First-principles data

Compound & Space group & System & Functional & Result & measured \\
\hline
AgAuCl₆ & R3̄, no. 148 & ε_biax = -0.5% in the (0001) plane & CHGNet 0.3.0 (machine-learned potential) & lowest zone-centre optic mode frequency (negative when imaginary) -96.10 1/cm & - \\
Heusler Co2MnGa & Fm-3m & +1% biaxial strain in the (111) plane & TPSS & density of electronic states g(E) within roughly 0.2 eV on either side of the Fermi level 0.591 states/eV per atom; mean Fermi velocity ⟨vF⟩ 1.964 10⁵ m/s; near-EF spin polarization 64.81 %; largest on-site spin moment 2.707 Bohr magnetons & unstrained Co2MnGa (L21, Fm-3m): ordered moment 3 μB (for Mn) \\